First-principles data

| compound | space group | case | functional | remark | result |
|---|---|---|---|---|---|
| KNaSbNbO₆ | No. 216 | neutral sodium-on-niobium antisite defect, 40-atom cell | SCAN | doubtful: the moment doesn't fit the electron count, so bands are partly filled on this k-mesh | net spin magnetisation per cell 3.333 μ_B; maximum local spin moment 0.331 μ_B |
| HgZnSeSO₈ | No. 6 | fluorine-on-oxygen substitution (site 2 of 6), 1 in 16 | DFT (PBEsol) | - | net spin magnetisation per cell 0.926 μ_B; maximum local spin moment 0.175 μ_B |
| LuScSi2O7 | C2 | F substituting for O (site 4 of 4), 1 in 21 | DFT (r2SCAN) | - | net spin magnetisation per cell 1 μ_B; maximum local spin moment 0.337 μ_B |
| BaSrTiZrO₆ | No. 216 | nitrogen-on-oxygen substitution, 8.33% N | DFT (PBEsol) | - | net spin magnetisation per cell 0.999 μ_B |
| GaS | - | neutral gallium vacancy defect in a sheet, 36-atom cell | PBE+D3(BJ) | - | net spin magnetisation per cell 1 μ_B; maximum local spin moment 0.159 μ_B |
| α-LiFeO2-type LiInO₂ | - | neutral lithium-on-indium antisite defect, under +1.2% of biaxial strain in the (001) plane, 32-atom cell | DFT (r2SCAN) | - | net spin magnetisation per cell 2 μ_B; maximum local spin moment 0.208 μ_B |
| beta-Si₃N₄ | - | neutral interstitial nitrogen, 28-atom cell | revPBE | - | net spin magnetisation per cell 1 μ_B; maximum local spin moment 0.379 μ_B |
| ordered GaSe₀.₈₇₅S₀.₁₂₅ | No. 1 | neutral gallium vacancy defect (site 1 of 8), 32-atom cell | PBE+D3(BJ) | doubtful | net spin magnetisation per cell 0.320 μ_B; maximum local spin moment 0.049 μ_B |
| NbW₂CrP₂ | No. 99 | manganese-on-niobium substitution, 1 in 4 | DFT (PBE) | doubtful | net spin magnetisation per cell 1.476 μ_B |
| In₂GaN₃ | No. 156 | neutral indium vacancy defect (site 3 of 4), 36-atom cell | DFT (PBE) | doubtful | net spin magnetisation per cell 3 μ_B |
| ordered In₁.₅Al₀.₅O₃ | No. 146 | cadmium-on-indium substitution (site 1 of 3), 1 in 12 | DFT (r2SCAN) | - | net spin magnetisation per cell 1 μ_B; maximum local spin moment 0.107 μ_B |
| YIn₂GaO₆ | No. 146 | neutral indium vacancy defect (site 1 of 2), 40-atom cell | DFT (r2SCAN) | - | net spin magnetisation per cell 3 μ_B; maximum local spin moment 0.559 μ_B |
| AlVSe4 | I-4 | neutral V-on-Al antisite, under +1.2% of biaxial strain in the (001) plane, 30-atom cell | DFT-LDA | - | net spin magnetisation per cell 2 μ_B; maximum local spin moment 0.824 μ_B |
| ZnCdGaAl₃O₈ | No. 160 | neutral aluminum vacancy defect, 28-atom cell | DFT (PBEsol) | - | net spin magnetisation per cell 3 μ_B; maximum local spin moment 0.471 μ_B |
| Sn3SeTe2 | P-3m1 | Cl substituting for Se, 1 in 4 | DFT-LDA | doubtful | net spin magnetisation per cell 0.000 μ_B; maximum local spin moment 0.000 μ_B |
| ScAlO₃ | No. 161 | tin-on-aluminum substitution, 1 in 8 | mBJ | - | net spin magnetisation per cell 1 μ_B; maximum local spin moment 0.321 μ_B |
| LaYNb₂O₈ | No. 5 | neutral lanthanum-on-niobium antisite defect (site 1 of 2), 24-atom cell | DFT (PBEsol) | - | net spin magnetisation per cell 2 μ_B; maximum local spin moment 0.307 μ_B |
| TlAlF₄ | No. 140 | germanium-on-aluminum substitution, 1 in 4 | mBJ | - | net spin magnetisation per cell 1 μ_B; maximum local spin moment 0.494 μ_B |
| ordered HfS₀.₅Se₁.₅ | No. 156 | bismuth-on-sulfur substitution, 1 in 4 | PBE+D3(BJ) | doubtful | net spin magnetisation per cell 0.445 μ_B; maximum local spin moment 0.087 μ_B |
| double perovskite Ba₂CoWO₆ | - | neutral oxygen vacancy defect, 30-atom cell | DFT (PBEsol) | - | net spin magnetisation per cell 7 μ_B; maximum local spin moment 2.363 μ_B |
| TiPtSi | No. 62 | arsenic-on-silicon substitution, 25% As | DFT (r2SCAN) | doubtful: the moment doesn't fit the electron count, so bands are partly filled on this k-mesh | net spin magnetisation per cell 0.751 μ_B; maximum local spin moment 0.214 μ_B |
| YAlO3 | R32 | Ca substituting for Y, 1 in 8 | WC | - | net spin magnetisation per cell 0.999 μ_B; maximum local spin moment 0.064 μ_B |
| GeSi₂N₄ | No. 9 | carbon-on-nitrogen substitution (site 2 of 4), 12.5% C | LAK | doubtful | net spin magnetisation per cell 0.333 μ_B; maximum local spin moment 0.140 μ_B |
| InAlPSb | No. 160 | neutral indium vacancy defect, 28-atom cell | DFT (r2SCAN) | doubtful: the moment doesn't fit the electron count, so bands are partly filled on this k-mesh | net spin magnetisation per cell 1.75 μ_B; maximum local spin moment 0.269 μ_B |